Calculated properties

At the DFT (r2SCAN) level, Sr2Pt4BiSb3 (P-4m2, No. 115) shows a nearest neighbours (Pt–Sb) of 2.61 Å, a nearest neighbours (Pt–Bi) of 2.76 Å and a nearest neighbours (Sr–Pt) of 3.46 Å.
At the r2SCAN+U level, K2NpCl6 (C2/m, No. 12) shows a nearest neighbours (Np–Cl) of 2.61 Å and a nearest neighbours (K–Cl) of 3.14 Å.
At the DFT (r2SCAN) level, NbW (Cmmm, No. 65) shows a nearest neighbours (Nb–Nb) of 2.78 Å and a nearest neighbours (W–W) of 2.78 Å.
According to r2SCAN+rVV10, Ca5P2 (C2/c) has a nearest neighbours (Ca–P) of 2.89 Å.
According to r2SCAN+rVV10, LiTlScBr5 (C2/c) has a nearest neighbours (Li–Br) of 2.47 Å, a nearest neighbours (Sc–Br) of 2.63 Å and a nearest neighbours (Tl–Br) of 3.24 Å.
At the r2SCAN+rVV10 level, C12H17NOZn (P-1, No. 2) shows a nearest neighbours (H–C) of 1.08 Å, a nearest neighbours (C–O) of 1.31 Å, a nearest neighbours (N–C) of 1.32 Å and a nearest neighbours (Zn–C) of 1.96 Å.
At the r2SCAN+rVV10 level, C12H9AgN4O3 (P-1, No. 2) shows a nearest neighbours (N–H) of 1.03 Å, a nearest neighbours (C–H) of 1.08 Å, a nearest neighbours (O–N) of 1.24 Å, a nearest neighbours (C–N) of 1.33 Å, a nearest neighbours (C–C) of 1.38 Å and a nearest neighbours (Ag–N) of 2.15 Å.
At the DFT (r2SCAN) level, Ca3CuAu3 (C2/m, No. 12) shows a nearest neighbours (Cu–Au) of 2.54 Å, a nearest neighbours (Au–Au) of 2.85 Å, a nearest neighbours (Ca–Cu) of 3.01 Å and a nearest neighbours (Ca–Au) of 3.03 Å.
According to r2SCAN+U, FeSb3(PO4)6 (R3, No. 146) has a nearest neighbours (P–O) of 1.49 Å, a nearest neighbours (Sb–O) of 1.95 Å and a nearest neighbours (Fe–O) of 1.98 Å.
According to DFT (r2SCAN), Ca2ScS3 (P-3m1, No. 164) has a nearest neighbours (Sc–S) of 2.67 Å and a nearest neighbours (Ca–S) of 2.79 Å.
According to DFT (r2SCAN), TlZn2F5 (Cmcm, No. 63) has a nearest neighbours (Zn–F) of 2.01 Å and a nearest neighbours (Tl–F) of 2.61 Å.
According to DFT (r2SCAN), Ca2PuIr2 (Immm, No. 71) has a nearest neighbours (Ir–Ir) of 2.59 Å, a nearest neighbours (Pu–Ir) of 2.68 Å and a nearest neighbours (Ca–Ir) of 3.11 Å.
At the DFT (r2SCAN) level, Ba2IrPd3Sn4 (P-4m2, No. 115) shows a nearest neighbours (Ir–Sn) of 2.68 Å, a nearest neighbours (Pd–Sn) of 2.68 Å and a nearest neighbours (Ba–Pd) of 3.58 Å.
At the DFT (r2SCAN) level, Y3RhPt2Zn2In (Amm2, No. 38) shows a nearest neighbours (Rh–Zn) of 2.63 Å, a nearest neighbours (Rh–In) of 2.70 Å, a nearest neighbours (Y–Rh) of 2.76 Å, a nearest neighbours (Pt–Zn) of 2.79 Å and a nearest neighbours (Y–Pt) of 2.91 Å.
According to DFT (r2SCAN), Ba2Pt6BP (R-3m, No. 166) has a nearest neighbours (Pt–B) of 2.24 Å, a nearest neighbours (Pt–P) of 2.44 Å and a nearest neighbours (Ba–Pt) of 3.30 Å.
At the r2SCAN+rVV10 level, CrPSe4 (P-1) shows a nearest neighbours (P–Se) of 2.16 Å and a nearest neighbours (Cr–Se) of 2.56 Å.